| Formula | Space group | Case | Method | Remark | Result |
|---|---|---|---|---|---|
| a-InZnO (In:Zn = 5:1) | - | In atom (bonded to 6 O; to 5 O without the defect; 2.77 Å from the defect) at interstitial H (charge -1; as a hydroxyl; nearest metals Zn at 2.6 Å, In at 2.6 Å, In at 2.7 Å, In at 2.8 Å and In at 2.8 Å) | r2SCAN meta-GGA | not checked against measurements; a learned potential made the glass; it may ionize in a larger cell; metals trap two of the electrons, and in HSE06 such forms are almost never as stable as charge +1; includes a lasting rearrangement of the glass; without the cell's charged background, about 0.2 eV higher per unit of positive charge; with the core hole its sign may differ | In 1s binding energy shift in the initial-state approximation, relative to the In mean in the pristine film -0.18 eV; initial-state indium 1s core-electron binding energy minus that of the same atom without the defect -0.15 eV |
| interstitial O atom close to the interface between Al₂O₃ and 4H-SiC(0001) | - | 0.4 Å into the amorphous Al2O3 from interface 2, the C face, (000-1), of 4H-SiC against Al2O3, bonded to 3 Si at charge +2, bonded to 2 Al + 1 C at charge -2 | HSE06 hybrid DFT | one site in one model; a metastable level; includes a wider rearrangement of the stack; the defect moves or rebonds away from this site; its depth differs with its charge; this method missed its lab check | ε(+1/0) − E_VBM, a-Al₂O₃ 3.79 eV; trap level (+1/0) below EC of a-Al₂O₃ 1.65 eV |
| polar orthorhombic (Pca21) HfO2 with La on 6.25% of the cation sites and compensating vacancies on 1.56% of the O sites | - | (001) film at 0% biaxial strain, one quasi-random Hf30La2O63 cell, uniform polarization reversal with oxygen crossing the cation planes, through Pbcm | r2SCAN meta-GGA | the same calculation in r2SCAN+rVV10 missed its lab check; real films switch at far lower fields | ideal coercive field from the steepest point of the switching energy profile, forward 18.6 MV/cm; intrinsic coercive field for backward switching, from the steepest slope of the energy path 18.2 MV/cm |
| hydroxylated α-Al₂O₃(0001) slab carrying 15.3 bridging OH groups per square nanometer of surface | - | Si atom (in a molecule with no bond to the surface; bonded to 2 N and 2 C) of intact adsorbed SiMe2(NMe2)2, coverage 0.73 per nm² | PBEsol ΔSCF on r2SCAN+rVV10 geometries | its lab check passed, but had no case like this | BE(Si 2p3/2) relative to E_vac of the surface prior to adsorption (single-line experimental calibration) 105.51 eV |
| 4H-SiC(11-20) with 3.7 O per nm² adsorbed onto the initially bare surface | - | 1.07 nm² cell | RPBE//r2SCAN+rVV10 | a lower structure may exist; a rebuilt layer, which a real surface needn't reach; r2SCAN+rVV10 missed its lab check on level shifts | change in vacuum level on surface modification, aligned to the potential in the slab interior 0.11 eV |
| substitutional indium (In_Hf) near the interface in an amorphous HfO₂-on-InGaZnO₄ stack, both layers amorphous | - | 0.4 Å into the amorphous HfO2 from interface 1, at a site bonded to 6 O, Fermi level at the VBM of amorphous InGaZnO4, against tetragonal In and hcp Hf | HSE06 hybrid DFT | one site in one model; not converged with the cell's size; a hybrid's energy for a metal is a doubtful reference; not checked against measurements | defect formation energy in charge state 0 7.68 eV; defect formation energy in charge state -1 8.83 eV |
| ordered In₀.₂₅Al₀.₇₅P | P-43m | Crᵢ center, an ordered alloy, in the growth that favours it most, with chemical potentials relative to the elements of -0.4 eV for Cr | r2SCAN with HSE06 band edges | a lower state may be missing; an unsure finite-size correction; not checked against measurements | defect formation energy at the valence band maximum (q = +4) 1.04 eV; defect formation energy at the valence band maximum (q = +3) 0.30 eV |
| bare Pd(111) | - | reaction N2H4 → NH2* + NH2* (dissociative adsorption), 1.05 nm² cell | r2SCAN+rVV10 | r2SCAN+rVV10's magnetism here may be an artefact | ZPE correction to the activation barrier, relative to the adsorbed state -0.16 eV; zero-point vibrational contribution to the energy of the activated complex, relative to the separated reactants -0.10 eV; zero-point vibrational energy (ZPVE) correction to the adsorption energy of the reactant before it reacts 0.07 eV; zero-point energy correction to the reaction energy from the separated reactants to the product -0.04 eV |
| aqueous cleavage of the Si-Si bond of Si(OH)3-SiH2PH2 (a cluster model of phosphorus-doped silicon) by HF | - | 3 further explicit waters, etchant at 1 mol/L, associative path | ωB97M-V/SMD//B3LYP-D4 | this method missed its lab check | Gibbs free energy of the reactant complex relative to the separated reactants at 25 °C 23.7 kJ mol⁻¹; Gibbs free energy of the first transition state (Si-F bond formation) relative to the separated reactants at 25 °C 54.8 kJ mol⁻¹; ΔG(INT1, adduct) at 25 °C relative to separated reactants 38.3 kJ mol⁻¹; Gibbs free energy ΔG at 25 °C of the second transition state, in which the Si–Si bond breaks, referenced to infinitely separated reactants 76.0 kJ mol⁻¹; Gibbs free energy of the second intermediate (bond cleaved, new group on the central atom) relative to the separated reactants at 25 °C 55.2 kJ mol⁻¹; free energy of the H-transfer transition state TS3 relative to the isolated reactants at 25 °C 55.5 kJ mol⁻¹ |
| a-InZnO (In:Zn = 1:1) | - | O atom (bonded to 2 In and 2 Zn; 3.53 Å from the defect) at an O vacancy (charge +2; the missing O was bonded to 1 In and 2 Zn; nearest metals Zn at 2.0 Å, In at 2.1 Å, Zn at 2.4 Å, Zn at 3.4 Å and Zn at 3.4 Å) | r2SCAN meta-GGA | not checked against measurements; a learned potential made the glass; includes a lasting rearrangement of the glass; without the cell's charged background, about 0.2 eV higher per unit of positive charge; with the core hole its sign may differ | O 1s binding energy shift in the initial-state approximation, relative to the O mean in the pristine film 0.29 eV; initial-state oxygen 1s core-electron binding energy minus that of the same atom without the defect 0.24 eV |
| atomic H on CH₃-precovered (8.9 nm⁻²) Al/Rh-terminated RhAl(110) | - | 1.01 nm² cell | rev-vdW-DF2 | this method missed its lab check on clean surfaces | formation energy relative to H₂(g) -0.12 eV; change in adsorption energy relative to the clean surface (positive = weaker binding) 0.38 eV |
| gaseous SeMe(OSiMe3) | - | name: methyl(trimethylsiloxo)selenium | ωB97M-V//ωB97X-D3(BJ) | - | Se 4p character of the orbital vacated on vertical ionization 83 %; O 2p character of the orbital vacated on vertical ionization 11 %; r.m.s. radius of the orbital that loses an electron on vertical ionisation 1.6 Å |
| monoclinic HfO2 | P21/c | Mg on Hf's site next to W on Hf's site, charge -1, spin 1/2, about C1 symmetry, nucleus: O with 1 W at 1.96 Å, 1 Hf at 2.03 Å and 1 Mg at 2.04 Å, 1.96 Å from the atom with the most spin | HSE06 hybrid DFT | - | ¹⁷O Fermi contact term -0.37 MHz; A_dip(¹⁷O) (A∥ = A_iso + 2A_dip) -6.04 MHz; ¹⁷O quadrupole coupling constant -2.98 MHz; η 0.63; Voronoi atomic spin population ρ 0.039 electrons; PAW-sphere p spin population of the atom 0.013 electrons |
| amorphous indium gallium zinc oxide with an atomic ratio of In:Ga:Zn = 3:2:1 | - | O atom (bonded to 3 In and 1 Ga at 1.96 to 2.25 Å), defect-free, quenched sample 4 | HSE06 on r2SCAN geometries | such values missed their lab check; a learned potential made the glass | ¹⁷O quadrupole coupling constant (C_Q) 4.27 MHz |
| surface step Al(CH₃)₃Br* → Al(CH₃)₂Br* + CH₃* on Al-terminated ZrAl₃(110) with the D0₂₃ structure | - | - | optB88-vdW//rev-vdW-DF2 | the same calculation in rev-vdW-DF2 missed its lab check; further bonds break past the saddle | activation energy from the adsorbed reactant 0.34 eV |
| low-cristobalite SiO₂ (101) facet terminated by single silanols at 4.9/nm² | - | S atom (in C8H19MoN2S; bonded to H and Mo; accepting an H bond from O) of the adsorbed product of the step O-Mo(NtBu)2(NMe2)* + H2S → O-Mo(NtBu)2(SH)* + HNMe2 (earlier: Mo(NtBu)2(NMe2)2 binds at O-H and loses NMe2 as HNMe2), coverage 0.61 per nm² | HSE06 ΔSCF on r2SCAN+rVV10 geometries | not checked against measurements; the product may have lower forms | ΔBE(S 2p3/2) vs. gas-phase H₂S (reference S bonded to 2 H) -2.01 eV |